{"compound": "Ta5Sn", "space_group": "Cmmm", "method": "DFT (r2SCAN)", "electronic density of states near the Fermi level (within about 0.2 eV) [states/eV per atom]": 0.626}
{"compound": "Ru (11-20) surface", "space_group": "R-3m", "system": "4.0 Å film", "method": "AM05", "electronic density of states near the Fermi level (within about 0.2 eV) [states/eV per atom]": 1.528}
{"compound": "MgZrRh (100) surface", "space_group": "P4/nmm", "system": "6.5 Å film", "method": "DFT (PBEsol)", "electronic density of states near the Fermi level (within about 0.2 eV) [states/eV per atom]": 0.673}
{"compound": "SrPtIn", "system": "(001) thin film, about 14 Å thick (on the ordered crystal's own axes)", "method": "DFT (r2SCAN)", "electronic density of states near the Fermi level (within about 0.2 eV) [states/eV per atom]": 0.478}